First-principles data

Q: What does r2SCAN meta-GGA give for Pb2Mg2SSe3 (space group P3m1)?
A: The volume is 30.8 Å³/atom.

Task: estimate the PET-OMat-S (machine-learned potential) result for RuAgF6 (space group R-3) (-2.4% uniaxial strain along [0001]).
Answer: volume 16.7 Å³/atom

Task: estimate the HSE06 hybrid DFT result for CdHgZn2Te4 (space group Pm) (-1.2% biaxial strain in the (001) plane).
Answer: volume 31.7 Å³/atom

Q: What does r2SCAN meta-GGA give for rhombohedral HgGa₄As₄Se (space group R3m)?
A: The volume is 23.9 Å³/atom.

Task: estimate the DFT (PBEsol) result for tetragonal RuPt₂Ni₂Al₅ (space group P4mm).
Answer: volume 13.1 Å³/atom

Task: estimate the optPBE-vdW result for triclinic BaGa (space group P1̄).
Answer: volume 33.8 Å³/atom

Q: What does PET-MAD-S 1.6 (machine-learned potential) give for Ti4GaSn (space group P-6m2) (-0.5% biaxial strain in the (0001) plane)?
A: The volume is 17.0 Å³/atom.

Q: What does r2SCAN meta-GGA give for cubic Ba₄SO₃ (space group P4̄3m)?
A: The volume is 29.4 Å³/atom.